Calculated properties

## Pb<sub>0.255</sub>Ca<sub>0.745</sub>S (space group #225), random alloy
r2SCAN+rVV10 results
volume: 23.8 Å³/atom

## CaMg<sub>2</sub>(SO<sub>4</sub>)<sub>3</sub> (space group #176)
r2SCAN results
volume: 12.3 Å³/atom